Computed values

* NdSbSe (space group Pnma): HSE06 (remark: 4f levels left out) theoretical Eg (direct) 0.86 eV, theoretical band gap including spin-orbit coupling 0.39 eV
* Al2Si2O7 (space group Fdd2): r²SCAN highest principal lattice thermal conductivity (LTC) at 300 K from an r2SCAN phonon BTE calculation 26.04 W m-1 K-1
* In3Na2Ge3 (space group P63cm): r²SCAN atomic volume 24 Å³/atom
* Sc23VO32 (space group P4/mmm): r²SCAN E_form -3.4 eV atom⁻¹
* BiSn2In (space group Pmmn): r2SCAN+rVV10 atomic volume 28 Å³/atom
* Ta3CuO8 (space group P21/c): r²SCAN atomic volume 12 Å³/atom
* Rb2NiZn6 (space group P321): GGA-PBEsol theoretical energy band gap 0.0 eV
* Si13C14P (space group R3), compare: mixture: LDA band gap calculated within the local density approximation 0.00 eV
* Hf2NbHgB4 (space group P-6m2): r²SCAN density 11.58 g cm⁻³, formation energy ΔEcp relative to the most competing phases 78 meV per atom, E_coh per atom 6.31 eV atom⁻¹, density of states at the Fermi level 0.22 per eV per atom
* ZrRb2Te3 (010) (space group P21/c): r²SCAN surface energy σ 0.2 J m⁻²
* Ge3N4 (space group P31c): r²SCAN atomic volume 12 Å³/atom
* NaIO3 (110) (space group Pnma): r²SCAN surface energy σ 0.3 J m⁻²
* Ni2Be11 (space group I-43m): r²SCAN magnetic moment per atom 0.0 Bohr magnetons per atom
* Al3MnSb3Se (space group Pmm2), wavelength: 248: HSE06 248 nm refractive index calculated with the HSE06 hybrid functional 2.77, optical birefringence at a wavelength of 248 nm based on the HSE06 electronic structure 0.226
* Ge2VO6 (space group P42/mnm), temperature: 300: Boltzmann equation in r2SCAN+U (remark: without scattering by spins) mean phonon thermal conductivity κph at 300 K calculated using r2SCAN with a Hubbard U correction 27.1 W m-1 K-1, lowest directional κL at 300 K (r2SCAN+U, phonon BTE) 23.83 W m-1 K-1, κL,max/κL,min at 300 K from the r²SCAN+U phonon BTE 1.41
* W4Al3B4 (space group Immm): r2SCAN+rVV10, with independent particles extinction coefficient k of the film at 193 nm 2.52, 193 nm refractive index (RI) of the film 2.43, layer thickness d (OD = 3, λ = 193 nm) 41 nm
* Al2AgLiS4 (102) (space group I-4): r2SCAN+rVV10 surface energy σ 0.8 J m⁻²
* Al2PtLi (space group Fm-3m): r²SCAN ρph(300 K) along the best-conducting direction (r2SCAN) 6.30 μΩ·cm, maximum-to-minimum directional resistivity ratio from the r²SCAN functional 1.00, phonon contribution to the resistivity at 77 K (Ziman formula, r2SCAN meta-GGA) 0.78 μΩ·cm, temperature coefficient of resistivity (TCR) due to electron-phonon scattering at 300 K 0.398 % per K, electron transport lifetime τtr at 300 K (Drude model, r2SCAN) 15.2 fs, r2SCAN plasma frequency 7.15 eV
* Nb12Zr2N (001) (space group P4mm): r²SCAN surface energy σ 1.7 J m⁻²
* orthorhombic CuGeO3 (space group Pmma): harmonic phonons (r2SCAN+U+rVV10, with PBEsol+U's Born charges) lowest optical phonon frequency at Γ from r2SCAN+U (negative if imaginary) 58 cm-1, average phonon frequency (r2SCAN+U) 394 cm-1, maximum phonon frequency (r2SCAN+U) 882 cm-1, phonon zero-point energy EZP from r2SCAN with a Hubbard U correction 73.3 meV per atom, r2SCAN+U+vdW harmonic vibrational specific heat per unit volume at T = 298 K 2.59 MJ/(m³·K)
* ScCm7Mo6O30 (space group R-3): r2SCAN+U shear modulus of elasticity 30 GPa, tensile modulus 82 GPa
* B1 InSe: r2SCAN+rVV10 K0 61 GPa [lab value: bulk modulus = 51.2 GPa (rock-salt, high-pressure phase, extrapolated to zero pressure, powder XRD)]
* CsAl2I6F (space group Pa-3): DD-r2SCANH with spin-orbit coupling DD-r²SCANH Eg(min. direct) − Eg(fundamental) 0.00 eV
* ZnAgLaTeO6 (space group P21): r²SCAN density 7.18 g cm⁻³, formation energy ΔEcp relative to the most competing phases 38 meV per atom, E_coh per atom 4.55 eV atom⁻¹